Calculated properties

Task: estimate the PBEsol+D3(BJ) result for trigonal In$_{2}$Ga$_{2}$S$_{2}$TeSe (P3m1, #156) (remark: doubtful: it includes the strain energy of another functional's geometry).
Answer: energy relative to the P31m ordering 3.467 meV/atom